When C2Pd3 [#12] is calculated with DFT (r2SCAN), the crystal density is 8.85 g/cc, the formation energy ΔEcp relative to the most competing phases is 73 meV atom⁻¹, the E_coh per atom is 5.43 eV/atom and the electronic density of states at the Fermi level N(EF) is 0.55 per eV per atom. We ran DFT (r2SCAN) on AlCo5Si2 [#55] and found that its total magnetic moment per atom is 0.00 Bohr magnetons per atom. When BS3SbSe [#14] is calculated with r²SCAN+rVV10, the mean atomic volume is 23.8 Å³/atom. When F4FeLi2 [#55] is calculated with r²SCANh, the formation energy per atom is -2.91 eV/atom. When O4V2Zn [#88] (bands: r2scan, kelvin: 600) is calculated with r²SCAN+DMFT on the frontier bands at 600 K, paramagnetic, the PM-phase gap of the frontier-band model within DMFT is 1.7 eV and the lasting local magnetic moment from dynamical mean-field theory for the frontier bands is 2 Bohr magnetons. When MoO5Zn3 [#1] is calculated with DFT (r2SCAN), the crystal density is 5.97 g/cc, the formation energy ΔEcp relative to the most competing phases is 70 meV atom⁻¹, the E_coh per atom is 4.43 eV/atom and the electronic density of states at the Fermi level N(EF) is 0.06 per eV per atom. When CaC2As2 [P-1] is calculated with DFT (r2SCAN), the mean atomic volume is 19.0 Å³/atom. When Fe3LuScV(10-13) surface [#186] is calculated with DFT (r2SCAN), the γ_surf is 2.00 J/m2. We ran DFT (r2SCAN) on MnAlB [Cmcm] and found that its mean atomic volume is 10.5 Å³/atom. When HfNbNi2 [#59] is calculated with DFT (r2SCAN), the formation energy per atom is -0.30 eV/atom. We ran DFT (r2SCAN) on Sc2Ti2O7 [C2/m] and found that its K0 is 147 GPa. When Cu2O4Ti [#1] is calculated with DFT (r2SCAN), the mean atomic volume is 10.3 Å³/atom.